First-principles data

## HgTe, (110) thin film, around 7 Å in thickness
HSE06@PBE results
computed band gap: 1.30 eV